DFT results

* reaction Ru(PhEt)(chd)* → Ru(chd)* + PhEt* on Ru(10-15) precovered with 11.8 H per nm², 1.69 nm² cell, PhEt: ethylbenzene, chd: 1,3-cyclohexadiene: harmonic transition-state theory on optB88-vdW//rev-vdW-DF2 (remark: the same calculation in rev-vdW-DF2 missed its lab check on clean surfaces' barriers; the barrier may be too high, as the path starts above the reactants' lowest state; any barrier to entering the layer is left out; may be too fast, as any rise to the separated fragments isn't counted) common logarithm of the reaction probability per surface collision from the gas phase at 300 °C, layer blocking not included 0.0
* HI(a) → H(a) + I(a) on the Mo(110) surface predosed with bromine to a coverage of 6.2 atoms/nm², A = 1.12 nm²: harmonic transition-state theory on RPBE//rev-vdW-DF2 (remark: any barrier to entering the layer is left out; the saddle is mainly another motion than the bond's breaking) common logarithm of the reaction probability per surface collision from the gas phase at 300 °C, layer blocking not included -4.6